Calculated properties

DFT (r2SCAN) predicts that Co5Ni4Pt4 (I4/m, tetragonal) has a N(EF) including spin-orbit coupling of 0.89 per eV per atom and a binding energy per atom relative to free atoms (SOC included) of 4.85 eV/atom.